| compound | symmetry | functional | result |
|---|---|---|---|
| Ba4SrInAl5 | P-6m2 | DFT (r2SCAN) | ε_2^inter(0.5 eV) 37; ε_2^inter(0.75 eV) 33; ε_2^inter(1 eV) 32; ε_2^inter(1.25 eV) 22; ε_2^inter(1.5 eV) 15; ε_2^inter(2 eV) 16 |
| Ag3PS3 | P21/c | DFT (r2SCAN) | Bader volume averaged over Ag sites 19.6 Å³; Bader volume averaged over P sites 18.9 Å³; Bader volume averaged over S sites 23.3 Å³ |
| CrMnFeSb | F-43m | DFT (r2SCAN) | ε_2^inter(0.5 eV) 21; ε_2^inter(0.75 eV) 13; ε_2^inter(1 eV) 11; ε_2^inter(1.25 eV) 19; ε_2^inter(1.5 eV) 28; ε_2^inter(2 eV) 19 |
| Mn3(PO4)2 | P2_1/c | hybrid DFT (HSE06) | calculated VBM–CBM gap 4.6 eV |